DFT results

PBEsol ΔSCF on HSE06 geometries predicts that an O atom (bonded to 3 Al at 1.73 to 1.89 Å; 1.8 Å from the defect's centre; 3.1 Å into the amorphous Al2O3 from the interface) at an O vacancy (charge +2; 1.9 Å into the amorphous Al2O3 from the interface) in a stack of amorphous HfO2 on an amorphous Al2O3 substrate (remark: atoms' shifts narrowly missed their lab check; one small model of the interface; includes a wider rearrangement of the stack; the band offset between the layers probably has the wrong sign) has a core-level O 1s binding-energy shift (relative to the mean line inside the amorphous HfO2 without the defect) of 1.37 eV, an initial-state part of the O 1s shift (relative to the mean line inside the amorphous HfO2 without the defect) of 0.38 eV and a final-state (screening) part of the O 1s shift (relative to the mean line inside the amorphous HfO2 without the defect) of 0.99 eV.

PBEsol ΔSCF on r2SCAN geometries gives an O atom (bonded to 3 Zr at 2.02 to 2.16 Å; 3.9 Å into the amorphous ZrO2 from the electrode's outer plane) in a stack of amorphous ZrO2 between TiN(001) electrodes with 5.2 more O per nm² (remark: atoms' shifts narrowly missed their lab check; one small model of the interface; the shift's zero is unsure by a few tenths of an eV) a core-level O 1s binding-energy shift (relative to the mean line 3 to 5.5 Å from the metal in the amorphous ZrO2) of -0.07 eV, an initial-state part of the O 1s shift (relative to the mean line 3 to 5.5 Å from the metal in the amorphous ZrO2) of -0.17 eV and a final-state (screening) part of the O 1s shift (relative to the mean line 3 to 5.5 Å from the metal in the amorphous ZrO2) of 0.10 eV.

HSE06 ΔSCF on r2SCAN geometries predicts that an O atom (neighbours Ga at 1.84 Å (which has 4 O), Zn at 1.96 Å (4 O), In at 2.15 Å (5 O)) in reduced-density amorphous InGaZnO4 (ρ = 5.53 g cm⁻³) (no defects, quench #4) (remark: not checked against measurements; a learned potential made the glass) has a core-level O 1s binding-energy shift (relative to its element's mean in the defect-free film) of -0.40 eV.

LAK ΔSCF on r2SCAN geometries predicts that a hydroxyl's O at interstitial H (charge -1; with two electrons trapped on metals) in amorphous mixed oxide of indium, gallium and zinc in the atomic proportions 1:1:2 (remark: a learned potential made the glass; without the cell's charged background, about 0.2 eV higher per unit of positive charge; some sites may ionize in a larger cell; some sites aren't minima in HSE06; most sites include a lasting rearrangement of the glass; most sites are probably less stable than at charge +1) has a core-level O 1s binding-energy shift (relative to its element's mean in the defect-free film, mean over 21 sites) of 1.24 eV, a core-level O 1s binding-energy shift (relative to its element's mean in the defect-free film, lowest of 21 sites) of 0.45 eV, a core-level O 1s binding-energy shift (relative to its element's mean in the defect-free film, highest of 21 sites) of 2.00 eV, a core-level O 1s binding-energy shift (relative to its element's mean in the defect-free film, mean over the 4 sites where it's bonded to 1 In, 1 Ga and 1 Zn) of 1.26 eV and a core-level O 1s binding-energy shift (relative to its element's mean in the defect-free film, mean over the 9 sites where it's bonded to 1 In and 2 Zn) of 1.15 eV.

PBEsol ΔSCF on r2SCAN geometries predicts that O on C's site next to a vacancy of C in 4H-SiC [P63mc] (4H polytype, charge +2, on the C site with 4 Si at 1.89 Å and the C site with 4 Si at 1.88 to 1.90 Å, atom: O with 3 Si at 1.83 to 1.86 Å, part of the defect) (remark: such values missed their lab check) has a core-level O 1s binding-energy shift (relative to O on C's site at charge +2) of -0.40 eV.

r2SCAN ΔSCF on r2SCAN+rVV10 geometries gives an O atom (bonded to C, and to 2 Rh of the surface) of intact adsorbed acetone on uncovered (111) face of rhodium (areal coverage of 1.01 per square nanometer) (remark: not checked against measurements) a core-level O 1s binding-energy shift (relative to O bonded to C in gaseous acetone, after adding the adsorbate-free surface's work function) of -2.24 eV, an initial-state part of the O 1s shift (relative to O bonded to C in gaseous acetone, after adding the adsorbate-free surface's work function) of 2.14 eV and a final-state (screening) part of the O 1s shift (relative to O bonded to C in gaseous acetone, after adding the adsorbate-free surface's work function) of -4.38 eV.

PBEsol ΔSCF on HSE06 geometries predicts that an O atom (bonded to 1 H at 0.97 Å and 2 Si at 1.74 to 1.87 Å; bonded to the added H; 1.0 Å into the amorphous SiO2 from the interface) at interstitial H (charge +1; 1.2 Å into the amorphous SiO2 from the interface) in a stack of SiO2/Si(110) stack (remark: atoms' shifts narrowly missed their lab check; one small model of the interface) has a core-level O 1s binding-energy shift (relative to the same atom without the defect) of 3.11 eV, an initial-state part of the O 1s shift (relative to the same atom without the defect) of 2.91 eV and a final-state (screening) part of the O 1s shift (relative to the same atom without the defect) of 0.20 eV.

r2SCAN ΔSCF on HSE06 geometries gives an O atom (bonded to 2 Hf at 1.97 to 2.03 Å with an angle of 111°; 1.2 Å into the amorphous HfO2 from the interface) in a stack of HfO2/Ge(001) stack (remark: atoms' shifts narrowly missed their lab check; one small model of the interface) a core-level O 1s binding-energy shift (relative to the mean line inside the amorphous HfO2) of -1.09 eV.

LAK ΔSCF on r2SCAN geometries predicts that an O atom (neighbours Zn at 1.99 Å (which has 4 O), Zn at 2.04 Å (5 O), Zn at 2.05 Å (5 O), In at 2.14 Å (5 O); 3.56 Å from the defect) at an O vacancy (charge 0; the missing O was bonded to 2 In and 2 Zn; nearest metals In at 1.7 Å, Zn at 2.3 Å, In at 2.5 Å, Zn at 2.6 Å and Zn at 3.1 Å) in a-InZnO (In:Zn = 1:3) (remark: not checked against measurements; a learned potential made the glass; it may ionize in a larger cell; includes a lasting rearrangement of the glass) has a core-level O 1s binding-energy shift (relative to its element's mean in the defect-free film) of -0.24 eV.

r2SCAN ΔSCF on r2SCAN+rVV10 geometries gives an O atom (bonded to H and O, and to Ir of the surface; donating an H bond to O) of intact adsorbed H2O2 on p(2×2)-O/Ir(111) (0.25 ML, fcc hollow) (areal coverage of 0.98 per square nanometer) (remark: not checked against measurements; at best metastable, as a reacted form is lower) a core-level O 1s binding-energy shift (relative to O bonded to H and O in gaseous H2O2, after adding the adsorbate-free surface's work function) of -1.95 eV, an initial-state part of the O 1s shift (relative to O bonded to H and O in gaseous H2O2, after adding the adsorbate-free surface's work function) of 2.40 eV and a final-state (screening) part of the O 1s shift (relative to O bonded to H and O in gaseous H2O2, after adding the adsorbate-free surface's work function) of -4.35 eV.

HSE06 ΔSCF on r2SCAN geometries gives an O atom (neighbours In at 2.08 Å (which has 6 O), In at 2.10 Å (5 O), In at 2.10 Å (5 O)) in amorphous mixed oxide of indium, gallium and zinc in the atomic proportions 3:1:2 (no defects, quench #4) (remark: not checked against measurements; a learned potential made the glass) a core-level O 1s binding-energy shift (relative to its element's mean in the defect-free film) of -0.79 eV.

PBEsol ΔSCF on r2SCAN geometries gives a zinc-for-germanium substitution in rutile GeO2 [P42/mnm] (charge -2, atom: O with 2 Ge at 1.81 Å and 1 Zn at 2.00 Å, 2.0 Å from the defect) (remark: such values missed their lab check) a core-level O 1s binding-energy shift (relative to the perfect crystal) of -1.46 eV.